Calculated properties

formula, symmetry, case, method, remark, elastic-constant Debye temperature T_D [K]
Al2NiS4, "C2/m, #12", -, GGA-PBEsol, -, 461.5
ScAu3O6, P-1, -, GGA-PBEsol, -, 292.1
Ir3Cr, "Pm-3m, #221", -, BEEF-vdW, -, 455.8
Hg3Ni6V2Ta, "Cmmm, #65", -, GGA-PBEsol, -, 295.2
SnLa2BaO6, "R-3, #148", -, SG4, -, 327.0
NbSe, "P63/mmc, #194", -, r²SCAN, -, 409.0
AgCu2Pd, "P4/mmm, #123", -, HSE, -, 264.9
MgCdHgS3, C2221, -, GGA-PBEsol, -, 214.1
HgPb2S2Cl2, "C2/m, #12", -, r2SCAN+rVV10, -, 144.6
Pb2SnS3, Immm, started as Immm, r²SCAN, -, 246.0
TiAl3-type InPd3, -, -, r²SCAN, -, 274.4
In5Ti3, "Cmmm, #65", -, GGA-PBEsol, -, 319.8
Y4CoRhPd, P2/m, -, r²SCAN, -, 263.5
CuZn2Y2, "C2/m, #12", -, r²SCAN, -, 258.9
InNb3N, "Cmcm, #63", -, GGA-PBEsol, -, 352.8
GaZnCr4, "P4/nmm, #129", -, GGA-PBEsol, not the ground state; doubtful, 493.9
Ni2PtCo3W2, "Pmm2, #25", -, r²SCAN, -, 408.6
Al2YLa, "Fm-3m, #225", -, PET-OMat-S (machine-learned potential), -, 303.5
Al2CdZr, "P4/mmm, #123", -, GGA-PBEsol, -, 429.9
YS2, "C2/m, #12", lattice fixed to that of LuS2, r²SCAN, -, 359.7
InGa5N6, "Pmm2, #25", -, PET-OMat-S (machine-learned potential), -, 563.2
Pd5Ni5Fe2, "Pmm2, #25", "ordering with Pmm2 symmetry, 67% of pairs unlike", EAM (force field), -, 317.3
CuY3S6, "P-1, #2", -, r²SCAN, -, 313.9
HgZn3Te4, I-42m, -, GGA-PBEsol, -, 195.9